[rev-vdW-DF2] Mo4WTa [Cmmm, #65]: mean atomic volume = 16 Å³/atom
[r²SCAN] Zn2As [P4/nmm, #129]: mean atomic volume = 17 Å³/atom